UOs<sub>2</sub>Si<sub>2</sub> [Fmmm], substitutional bismuth on the silicon site, 1 in 16 / SevenNet-0 (machine-learned potential) / energy of substitution 3.0 eV